Within harmonic transition-state theory on optB88-vdW//rev-vdW-DF2, the transfer of the cyclo[C(CH<sub>2</sub>)CHCHCHCH] ligand from Ir(cyclo[C(CH<sub>2</sub>)CHCHCHCH])(chd)* to the Ir(211) surface, leaving Ir(chd)* (chd: 1,3-cyclohexadiene) (remark: the same calculation in rev-vdW-DF2 missed its lab check on barriers; an earlier saddle may be higher) is found to have a log10 k<sub>b</sub> (s⁻¹ per site, unit coverages) at 300 °C of 4.8.